Simulation summary

crystal	symmetry	case	functional	remark	result	experiment
TiO₂ (titanium dioxide)	-	(001) surface slab, about 9 Å thick	LDA	-	computed energy gap 2.47 eV	-
Ga₂SbAs	P4mm	freestanding sheet, 1 layer	PET-OMAD-S (machine-learned potential)	doubtful: it includes the strain energy of another functional's geometry	formation energy per atom 0.07 eV/atom	-
delafossite PdCoO₂	R3̄m	-	PBE	-	unit-cell edge length a 2.862 Å; lattice constant c 17.91 Å; mass per unit volume 7.740 g cm⁻³; mean nearest-neighbour distance 1.939 Å; separation of the closest pair of atoms 1.911 Å	a = 2.83, c = 17.743 Å (delafossite)
Ge₂Se₃S	P1	-	LDA	doubtful: it includes the strain energy of another functional's geometry	formation energy per atom -0.24 eV/atom	-